DFT results

We ran r²SCAN on YbPdGe in Imm2, #44 and found that its sizes of spin moments (with spin-orbit coupling, Yb) is 0.15 μB.

We ran r²SCAN+rVV10 on Rb2K2OI2 in I4/mmm, #139 and found that its electrons per atom (filled shells, I 5p) is 5.7 and its band centre from the valence band top (filled shells, I 5p) is -3.48 eV.

When HfIrPdAl in F-43m, #216 is calculated with r²SCAN, the elastic constant (C11) is 217 GPa, the elastic constant (C12) is 192 GPa and the elastic constant (C44) is 64.4 GPa.

When Am2(CN2)Cl2 in C2/m is calculated with r²SCAN shifted to the HSE06 gap, the computed onset above band gap is 0.33 eV, the onset of direct absorption at 10 per μm is 2.36 eV, the direct absorption at 589 nm is 0.12 per μm and the efficiency of an ideal solar cell 0.5 μm thick by direct absorption is 15.3 %.